First-principles data

r2SCAN meta-GGA predicts that Ca₂MgCdF₈ (space group Pmm2) (remark: doubtful: it includes the strain energy of another functional's geometry) has an energy of mixing from CaCdF4 and CaMgF4 in the Pmmn structure of 7.185 meV/atom.